DFT results

Formula & Space group & Case & Functional & Remark & Surface formation energy [J/m^2] \\
\hline
Cd2SSe & I41/amd & (110) surface, 5.9 Å film & r²SCAN & - & 0.80 \\
trigonal BaSbAs(11$\bar{2}$0) slab & P3m1 & d$_{slab}$ = 12.0 Å & LDA & doubtful: it includes the strain energy of another functional's geometry & 0.42 \\
tetragonal HfZrTi$_2$N$_4$(110) slab & P4mm & d$_{slab}$ = 6.6 Å & PBEsol & - & 1.45 \\
tetragonal Ti$_2$Pd$_2$InBi(110) slab & I$\bar{4}$2d & d$_{slab}$ = 4.4 Å & MS1 & doubtful: it includes the strain energy of another functional's geometry & 1.39 \\
monoclinic Ru$_5$Rh(100) slab & C2/m & d$_{slab}$ = 12.3 Å & PET-OMat-S (machine-learned potential) & - & 3.09 \\
tetragonal K$_2$CdGeSe$_4$(001) slab & I$\bar{4}$2m & d$_{slab}$ = 16.9 Å & LDA & doubtful: it includes the strain energy of another functional's geometry & 0.80 \\
TiIr2 & Cmmm & (100) surface, 7.7 Å film & PET-OMAD-S (machine-learned potential) & - & 3.05 \\
trigonal Ti$_2$Ni$_3$Cu(11$\bar{2}$0) slab & P$\bar{3}$m1 & d$_{slab}$ = 4.1 Å & PBEsol & - & 1.98 \\
rhombohedral Pd$_2$NiAu(10$\bar{1}$0) slab & R$\bar{3}$m & d$_{slab}$ = 7.9 Å & HISS & doubtful: it includes the strain energy of another functional's geometry & 1.54 \\
orthorhombic Pd$_6$Au$_5$Al(001) slab & Immm & d$_{slab}$ = 12.4 Å & r²SCAN & - & 1.23 \\
γ-BeCu(110) slab & - & d$_{slab}$ = 9.4 Å & r²SCAN & - & 1.99 \\
hexagonal Zr$_3$Co$_2$Cu$_3$(10$\bar{1}$0) slab & P$\bar{6}$2m & d$_{slab}$ = 11.3 Å & r²SCAN & - & 2.22 \\
Mg4SnSb & P4/mmm & (101) surface, 7.8 Å film & BEEF-vdW & doubtful: it includes the strain energy of another functional's geometry & 0.39 \\
tetragonal Ti$_2$GeO$_6$(001) slab & P4$_2$/mnm & d$_{slab}$ = 17.6 Å & PBEsol & - & 1.89 \\
monoclinic PdAu$_2$Sn$_4$(110) slab & C2/m & d$_{slab}$ = 7.8 Å & PBEsol & - & 0.77 \\
tetragonal Ti$_4$Fe$_5$Al(110) slab & P4/mmm & d$_{slab}$ = 6.2 Å & SevenNet-l3i5 (machine-learned potential) & - & 1.75 \\
trigonal Ca$_2$MgO$_3$(11$\bar{2}$0) slab & P$\bar{3}$m1 & d$_{slab}$ = 4.9 Å & rev-vdW-DF2 & doubtful: it includes the strain energy of another functional's geometry & 1.84 \\
tetragonal HfZr$_4$C$_4$(101) slab & I4/m & d$_{slab}$ = 11.8 Å & HSE06 & doubtful: it includes the strain energy of another functional's geometry & 2.51 \\
orthorhombic Ta$_{11}$W(010) slab & Cmmm & d$_{slab}$ = 13.9 Å & EAM (force field) & - & 1.98 \\
monoclinic Y$_4$CuIn(110) slab & P2$_1$/m & d$_{slab}$ = 8.3 Å & PET-MAD-S 1.6 (machine-learned potential) & doubtful: the cells may differ in a second way, such as a distortion that only some of them made, so their differences needn't come from the stated change & 1.08 \\
LiNbIrAl & F-43m & (110) surface, 8.6 Å film & MACE-MPA-0+D3(BJ) (machine-learned potential) & - & 2.53 \\
triclinic Sr$_3$Zn$_3$Ga(001) slab & P$\bar{1}$ & d$_{slab}$ = 14.6 Å & MS0 & doubtful: it includes the strain energy of another functional's geometry & 0.72 \\
Ti4N3 & R-3m & (11-20) surface, 7.4 Å film & HSE06 & doubtful: it includes the strain energy of another functional's geometry & 2.83 \\
orthorhombic Ti$_5$C$_4$O(010) slab & Immm & d$_{slab}$ = 8.5 Å & BEEF-vdW & doubtful: it includes the strain energy of another functional's geometry & 1.51 \\